DFT results

[ωB97M-V//r²SCAN+rVV10] SiO2(101) surface (α-cristobalite) bearing 4.9 OH/nm² as single silanols, reaction O-V(NEtMe)3* → O-VH(NEtMe)2* + MeN=CHMe (β-hydride elimination; following O-H* + V(NEtMe)4 → O-V(NEtMe)3* + HNEtMe; the grafted V is bonded to one O of the surface), 1.63 nm² cell (remark: not checked against measurements): reaction barrier = 1.93 eV, Ea,rev (from adsorbed products) = 0.57 eV, overall barrier height, largest energy difference between any state and a later, higher one, counting desorption = 2.14 eV